Computed values

Hf28 N29 (R-3m, #166) was studied in r²SCAN+rVV10, where its magnetic moment equals 0.00 Bohr magnetons per atom.
Within r²SCAN+rVV10, As2 B1 In1 (I-42d, #122) is found to have a magnetic moment of 0.00 Bohr magnetons per atom.
Ba1 S4 W1 (Pnma, #62) was studied in r²SCAN+rVV10, where its magnetic moment equals 0.00 Bohr magnetons per atom.
Ac4 Ba1 Ni1 S4 (Pmmn, #59) was studied in r2SCAN, where its magnetic moment equals 0.00 Bohr magnetons per atom.
Within r²SCAN+U, Ti5O7 (C2/m) is found to have a magnetic moment of 0.00 Bohr magnetons per atom.
Within PBEsol, N7 Sc7 Sn1 (P4/mmm, #123) is found to have a magnetic moment of 0.00 Bohr magnetons per atom.
Ga1 Ni1 Sn1 (F-43m, #216) was studied in r2SCAN, where its magnetic moment equals 0.00 Bohr magnetons per atom.
Within r²SCAN+rVV10, O11 P2 W2 (Pnma, #62) is found to have a magnetic moment of 0.00 Bohr magnetons per atom.
As1 Ge3 N7 Si3 (P31c, #159) was studied in HSE06, where its magnetic moment equals 0.00 Bohr magnetons per atom.
Mn3FeGe2 (Ibam) was studied in r2SCAN, where its magnetic moment equals 0.00 Bohr magnetons per atom.
Within r2SCAN, Co3 Ta2 V1 (P63/mmc, #194) (remark: the magnetic order is undecided) is found to have a magnetic moment of 0.21 Bohr magnetons per atom.
As1 H1 O3 (P1, #1) was studied in r²SCAN+D4, where its magnetic moment equals 0.00 Bohr magnetons per atom.
Within r²SCAN+U, S4 Sb4 Se4 Si1 (F-43m, #216) is found to have a magnetic moment of 0.00 Bohr magnetons per atom.
Within r2SCAN, Ir1 N4 Ni14 Zn5 (P4/m, #83) (remark: the magnetic order is undecided) is found to have a magnetic moment of 0.13 Bohr magnetons per atom.
Within r²SCAN+U, scheelite-type SrMoO4 is found to have a magnetic moment of 0.00 Bohr magnetons per atom.
Lu2HfS5 (P-1) was studied in r²SCAN+D4, where its magnetic moment equals 0.00 Bohr magnetons per atom.